Formula & Space group & Functional & Remark & Energy of mixing ΔE$_{mix}$ (reference states: NiIn$_{2}$ and NiSn$_{2}$, both in space group I4/mcm) [meV per atom] \\
\hline
Ni$_{4}$InSn$_{7}$ & Amm2 & PBEsol & doubtful & -9.960 \\